YZrAu (P21/m) was studied in r2SCAN, where its density of states at the Fermi level equals 0.83 per eV per atom.
Within r2SCAN, Zr6PdAu5 (C2/m) is found to have a density of states at the Fermi level of 0.69 per eV per atom.